WTiO₄ in No. 65, -1% uniaxial deformation along [001] by GGA-PBEsol → volume per atom 10.7 Å³/atom
SnHf3O8 in P3m1 by GGA-PBEsol → enthalpy of formation -2.81 eV per atom
CuBiH4 in Cmmm, at 2 GPa by rev-vdW-DF2 → lattice parameter a 6.219 Å, unit-cell parameter b 6.917 Å, c-axis lattice parameter 3.038 Å, ρ 7.028 g/cc, average distance from each atom to its closest neighbor 1.758 Å, min. Cu–1NN distance 1.601 Å
PtNi3Ge2Si2 in Pm, at 3 GPa by GGA-PBE → lattice parameter a 5.357 Å, unit-cell parameter b 3.476 Å, c-axis lattice parameter 5.814 Å, ρ 8.781 g/cc, average distance from each atom to its closest neighbor 2.342 Å
TiZrCN in No. 123, -1.5% uniaxial deformation along [100] by SevenNet-0 (machine-learned potential) → frequency of the lowest Γ-point optical mode (negative values denote imaginary frequencies) 168.6 cm-1
TaMoCo4Ni2 in Amm2 by LDA → magnetic moment per atom 0.07 μ_B/atom
HfSn₃O₈ in No. 47 by GGA-PBEsol → d_max from Sn to its first coordination shell 2.077 Å
Ge₃N₄ in No. 220, +2.4% uniaxial deformation along [110] by HSE06@PBE → computed E_gap 3.08 eV